Within DFT (PBEsol), orthorhombic GaAlAsSb (space group No. 25) is found to have a cell volume per atom of 25.8 A^3/atom.

Within PET-OMat-S (machine-learned potential), monoclinic ordered Ge0.8Sn0.2 (space group No. 12) is found to have a lattice thermal conductivity at room temperature, averaged over x, y and z of 18.10 W m⁻¹ K⁻¹ and a mean κ_lat of the monoisotopic crystal at room temperature of 19.32 W m⁻¹ K⁻¹.